DFT results

| compound | symmetry | case | functional | remark | electron effective mass [m_0] |
|---|---|---|---|---|---|
| monoclinic Pb3SSeTe | C2/m | - | PBEsol | doubtful: the gap is so narrow that the bands may be inverted | 0.10 |
| monoclinic LiTaF6 (lithium hexafluorotantalate) | C2/m | - | r²SCAN+D3(BJ) | doubtful | 7.46 |
| monoclinic GeMgO8P2 | C2/m | - | MGGAC | - | 0.57 |
| tetragonal AsMg2Na2P | P4mm | - | PBEsol | - | 0.15 |
| cubic Hg3MgSe4 | P-43m | - | r2SCAN | doubtful: the gap is so narrow that the bands may be inverted | 0.03 |
| monoclinic Al2K2Se3Te | C2 | - | PBEsol | - | 0.25 |
| rhombohedral GeI3Tl | R-3 | - | PBEsol | doubtful | 0.54 |
| Mg2CdZnSe3S | Cm | - | r²SCAN+D3(BJ) | - | 0.19 |
| rhombohedral Cl6Na2PbSr | R3 | - | MVS | - | 1.30 |
| In4SOTe4 | Imm2 | - | BEEF-vdW | - | 0.18 |
| tetragonal Br2NaRb | P4/nmm | - | BEEF-vdW | - | 0.40 |
| monoclinic AlGa2InP3Sb | Cm | - | HISS | - | 0.21 |
| monoclinic BeCd5S4Se2 | Cm | - | r2SCAN | - | 0.16 |
| CsNa2Sc3Se6 | Cm | - | TASK | doubtful | 0.95 |
| tetragonal Cs2I4Se | I4/mmm | - | r2SCAN | - | 0.61 |
| Sb3GaSeS3Te2 | Cm | - | rVV10 | - | 0.25 |
| triclinic CaMg3N6Ta2 | P1 | - | optB86b-vdW | - | 1.24 |
| rhombohedral BaMgTe2 | R3m | - | HSE06 | doubtful | 0.68 |
| rhombohedral Br6Li3Lu | R3 | - | r2SCAN | doubtful | 1.70 |
| tetragonal Cl3Cs2IPb | I4mm | - | PBEsol | - | 0.32 |
| monoclinic Lu2Ge2O7 (lutetium pyrogermanate) | C2/m | - | LDA | - | 0.39 |
| rhombohedral AgI5Li4 | R3m | - | PBEsol | - | 0.32 |
| triclinic BiBr3Cl3CsHg | P1 | - | r²SCAN+D4 | - | 1.09 |
| triclinic As3B2K6P | P1 | - | PBEsol | - | 0.57 |
| trigonal AlAs6Ga4In | P3m1 | - | r2SCAN | - | 0.06 |
| monoclinic Au2Cs2KP2Rb | Pm | - | r2SCAN | doubtful | 0.53 |
| Na2Zn2PAs | P-6m2 | - | PBEsol | - | 0.08 |
| monoclinic Cl2CsIn | C2/c | - | LDA | - | 0.52 |
| rhombohedral Al2LiNaO4 | R-3m | 1/1 superlattice | r2SCAN | - | 0.53 |
| monoclinic Cu2Ga2STe3 | C2 | - | PBEsol | - | 0.06 |
| tetragonal CsCuNa4O2Se | P4/mmm | - | LDA | - | 0.70 |
| AuScTe2 | I-42d | - | HSE06 | - | 0.64 |